DFT results

gas-phase dissociative electron attachment e⁻ + nBu → 1-C4H8 + H⁻, parent molecule: butyl radical; B2GP-PLYP-D3(BJ)//ωB97X-D3(BJ) (remark: not checked against measurements); thermochemical reaction threshold ΔE(0 K): 0.87 eV
the gas-phase dissociative ionization e⁻ + ZrF4(NH3) → ZrF3(NH3)⁺ + F + 2 e⁻; B2GP-PLYP-D3(BJ)//ωB97X-D3(BJ) (remark: not checked against measurements); thermochemical reaction threshold ΔE(0 K): 12.75 eV
dissociative electron ionisation of isolated MoBr(CO)$_{2}$ (products: MoBr(CO), CO⁺, 2 e⁻); PBE0-D3(BJ)//ωB97X-D3(BJ) (remark: not checked against measurements; a ground state's spin is unsure); thermochemical reaction threshold ΔE(0 K): 15.42 eV
Nb(SiH$_{3}$)F$_{3}$⁺ formation from gas-phase Nb(SiH$_{3}$)F$_{4}$ (e⁻ + Nb(SiH$_{3}$)F$_{4}$ → Nb(SiH$_{3}$)F$_{3}$⁺ + F + 2e⁻); ωB97M-V//ωB97X-D3(BJ) (remark: not checked against measurements; a ground state's spin is unsure); thermochemical reaction threshold ΔE(0 K): 13.07 eV